First-principles data

* monoclinic MoPt4Se10 (space group #12): rev-vdW-DF2 density of states within about 0.4 eV of the Fermi energy 0.415 states/eV per atom, DOS spin polarization near E_F 8.98 %, maximum local spin moment 0.886 μ_B
* monoclinic CoGa8Ni3Y4 (space group #8): r²SCAN+rVV10 ΔH_f -0.67 eV atom⁻¹
* monoclinic C3H6N2S (space group #14): PET-OMAD-S+D3(BJ) (machine-learned potential) (remark: doubtful: the cells may differ in a second way, such as a distortion that only some of them made, so their differences needn't come from the stated change; without LO-TO splitting) highest Γ-point phonon frequency 3365 1/cm
* BaNa2GeSSe3 (space group Cmm2): HSE energy relative to the ordered Cm structure 1.415 meV atom⁻¹
* HfNbCSi (space group R3m): GGA-PBEsol density of states within about 0.2 eV of the Fermi energy 0.650 states/eV per atom, average v_F 3.678 10⁵ m/s
* OsTlBr6 (space group R-3m): HSE maximum local spin moment 2.076 μ_B
* tetragonal LaPd2Zr2 (space group #139): HSE calculated band-gap energy 0.00 eV
* tetragonal CoIn8Sc2 (space group #123): r²SCAN average volume per atom 21.6 A^3/atom
* orthorhombic N2TaW (space group #44): r²SCAN incompressibility 380 GPa
* orthorhombic Ba2CuIn4Ir (space group #38): SOGGA density of states within about 0.2 eV of the Fermi energy 0.550 states/eV per atom
* tetragonal O3PbZr (space group #99): LDA harmonic average of the effective mass of holes over crystal directions 0.538 m_0
* orthorhombic RuTa4W3 (space group #69): MACE-MPA-0 (machine-learned potential) ΔH_f -0.20 eV atom⁻¹
* monoclinic CoMoNi2Si4W (space group #5), under an applied pressure of 16 GPa: r²SCAN a-axis length 6.537 Å, b lattice parameter 11.89 Å, cell length c 6.541 Å, density 8.101 g/cm^3, mean nearest-neighbor separation 2.274 Å, minimum distance from Co to its nearest neighbors 2.226 Å
* tetragonal Br5ClCs2Zr (space group #107): HSE06+BSE exciton binding energy (lowest direct state) 1.345 eV, first bright exciton energy E_X 2.868 eV, n at 589 nm including e–h interaction 2.081
* tetragonal Cl2FSn (space group #139): AM05 calculated band-gap energy 0.99 eV
* CdI2-type HfSe2, uniaxial [0001] strain of +1.5%: rev-vdW-DF2 harmonic average of the effective mass of holes over crystal directions 0.240 m_0, total energy per atom referenced to zero strain 0.542 meV atom⁻¹, applied uniaxial stress (σ > 0 for tension) 0.518 GPa
* tetragonal CdPbRb2Te4 (space group #125): MS-B86bl (remark: doubtful: it includes the strain energy of another functional's geometry) energy relative to the ordered I-42m structure 4.812 meV atom⁻¹
* Hf4IrZn3 (space group Pmmm): PET-MAD-S 1.6 (machine-learned potential) incompressibility 129 GPa
* tetragonal AgAlLiS4Sc (space group #82), fixed LiAgAlGaS4 cell: HSE incompressibility 63 GPa
* cubic ordered Cs0.5Rb0.5VN2 (space group #216): GGA-PBEsol (remark: doubtful: it includes the strain energy of another functional's geometry) ΔH_f -1.13 eV atom⁻¹
* rhombohedral AgF2H (space group #166): GGA-PBEsol density 4.413 g/cm^3, mean nearest-neighbor separation 1.470 Å, a-axis length 3.692 Å, cell length c 14.05 Å, ⟨d⟩ from the Ag site to its 6 NNs 2.444 Å
* monoclinic C4F6I2Te (space group #15): r²SCAN+D3(BJ) density 3.298 g/cm^3, mean nearest-neighbor separation 1.629 Å, a-axis length 9.358 Å, b lattice parameter 13.10 Å, cell length c 9.258 Å, angle between the a and c axes of the conventional cell 105.3 °
* tetragonal Ba4Ge3O10 (space group #139): HSE calculated lowest direct bandgap 2.199 eV
* Ta6GaAl (space group P-6m2): MACE-MPA-0 (machine-learned potential) (remark: without LO-TO splitting) highest Γ-point phonon frequency 235 1/cm